Calculated properties

SCAN predicts that P(N) in MoHfCN (space group No. 156) (1 in every 9 substituted) (remark: doubtful: it includes the strain energy of another functional's geometry) has a substitution energy of 2.5 eV.
r2SCAN+D3(BJ) gives Li substituting for Mg (next to 3 Bi and 3 Sb) in Mg3SbBi (space group P3m1) (under -0.8% of biaxial strain in the (0001) plane, 1 in 18) a substitution energy of -0.1 eV.